First-principles data

At the r²SCAN level, tetragonal ordered Ta₀.₁Nb₀.₉ (P4/mmm) shows a density of states within about 0.2 eV of the Fermi energy of 1.470 states/eV per atom.
At the HSE level, Ba2CuZn (R3m) shows a density of states within about 0.2 eV of the Fermi energy of 0.725 states/eV per atom and a Fermi velocity averaged over the Fermi surface of 4.673 10⁵ m/s.
At the vdW-DF3-opt2 level, the (100) surface of monoclinic Rh₂Pt₅ (C2/m) (8.6 Å thin film) shows a density of states within about 0.2 eV of the Fermi energy of 1.834 states/eV per atom.
According to BEEF-vdW, the (10-10) surface of hexagonal Nb₂PtGa₃ (P6₃/mmc) (13.4 Å thin film) has a density of states within about 0.2 eV of the Fermi energy of 0.554 states/eV per atom.